DFT results

Task: estimate the DFT (PBEsol) result for the band of the rock of CH2 bonded to C and N (mixed with the rock of CH3 bonded to C; the lower in wavenumber of 2 such; one mode per cell) at the reacting site after the step N-H* + Hf(NEtMe)4 → N-Hf(NEtMe)3* + HNEtMe on α-cristobalite SiO₂(101) surface with 4.9 NH₂/nm² (supercell cross-section 1.6 nm²) (remark: such values missed their lab check in r2SCAN+rVV10; one of several forms of this termination; the product may have lower forms).
Answer: harmonic vibrational frequency 773 cm⁻¹

Q: What does RPBE at r2SCAN's lattice give for a Bi_Si-B_Si pair in elemental silicon (charge 0, C3v symmetry, local vibrational mode: the only one, 2-fold degenerate)?
A: The vibrational wavenumber in the harmonic approximation using a cell with 64 sites and a single k point is 661 cm⁻¹.